First-principles data

Calculations on a boron-for-carbon substitution (next to 1 Nb, 4 Ta and 1 Ti) in orthorhombic TiTa2NbC4 (space group Cmmm, no. 65) (6.25% B doping) with r2SCAN meta-GGA yield a density of states N(E) averaged over approximately E_F ± 0.4 eV of 0.302 states/eV per atom. Calculations on rhombohedral CaNiH3 (space group R-3m, no. 166) with DFT (PBEsol) yield a density of states N(E) averaged over approximately E_F ± 0.4 eV of 0.167 states/eV per atom. With rev-vdW-DF2, we obtain for a neutral Mo vacancy in TiMoTe4 (space group P-6m2) (24-atom cell) a density of states N(E) averaged over approximately E_F ± 0.4 eV of 0.732 states/eV per atom. With DFT (PBEsol), we obtain for a tellurium-for-phosphorus substitution in trigonal Cu2HfP2 (space group P-3m1, no. 164) (on 1 of 12 sublattice sites) a density of states N(E) averaged over approximately E_F ± 0.4 eV of 0.196 states/eV per atom. With rSCAN, we obtain for orthorhombic Co3Cu2AgSn2 (space group Pmm2, no. 25) a density of states N(E) averaged over approximately E_F ± 0.4 eV of 0.524 states/eV per atom, a near-E_F spin polarization of -40.39 % and a largest local spin magnetic moment μ_spin of 1.819 Bohr magnetons. Calculations on a cobalt-for-nickel substitution (site 1 of 2) in monoclinic TiPtNi2Si4 (space group Pm, no. 6) (on 1 of 8 sublattice sites) with PW91 yield a density of states N(E) averaged over approximately E_F ± 0.4 eV of 0.567 states/eV per atom. With WC, we obtain for monoclinic Pt2NiPdSi4 (space group Pm, no. 6) a density of states N(E) averaged over approximately E_F ± 0.4 eV of 0.272 states/eV per atom. With LAK, we obtain for monoclinic Zr3NbW2N6 (space group Cm, no. 8) a density of states N(E) averaged over approximately E_F ± 0.4 eV of 0.267 states/eV per atom. With TPSS, we obtain for rock-salt ZrC a density of states N(E) averaged over approximately E_F ± 0.4 eV of 0.163 states/eV per atom. With DFT (PBEsol), we obtain for Ir4In5Ga3 (space group P-43m) a density of states N(E) averaged over approximately E_F ± 0.4 eV of 0.441 states/eV per atom. Calculations on Zr2CS MAX phase (space group P6_3/mmc, no. 194) with r2SCAN meta-GGA yield a density of states N(E) averaged over approximately E_F ± 0.4 eV of 0.222 states/eV per atom. Calculations on rock-salt TiN (space group Fm-3m) with DFT-LDA yield a density of states N(E) averaged over approximately E_F ± 0.4 eV of 0.395 states/eV per atom, a G_VRH of 217.4 GPa, a Hill Young's modulus E_H of 532.2 GPa, a C11 of 712.0 GPa, a C12 of 125.8 GPa and a C44 of 177.7 GPa. Experimentally, it has a shear modulus of 173 GPa (Brillouin scattering), a Young's modulus of 440 GPa, a C11 of 625 GPa (cubic), a C12 of 165 GPa (cubic) and a C44 of 170 GPa (cubic).